We ran r2SCAN+rVV10 on monoclinic Hf0.25Zr0.75O2, space group P21/c, doped with gadolinium (6.25% of cation sites) and containing 1.56% compensating oxygen vacancies (stress-free, Zr23Hf7Gd2O63 SQS supercell, one configuration) (remark: not checked against measurements) and found that its smallest pseudocubic lattice constant is 5.165 angstrom, its b_pc (a_pc ≤ b_pc ≤ c_pc) is 5.223 angstrom and its max(a_pc, b_pc, c_pc) is 5.325 angstrom.

We ran r2SCAN+rVV10 on the antipolar Pbca phase of HfO2 with Gd substituted on 6.25% of the cation sites and 1.56% of the O sites vacant for charge compensation (polar-phase (001) in-plane lattice, ε_∥ = +2%, this phase in its lowest-energy epitaxial orientation, single quasirandom Hf30Gd2O63 supercell) (remark: not checked against measurements) and found that its smallest pseudocubic lattice constant is 4.951 angstrom, its b_pc (a_pc ≤ b_pc ≤ c_pc) is 5.137 angstrom and its max(a_pc, b_pc, c_pc) is 5.356 angstrom.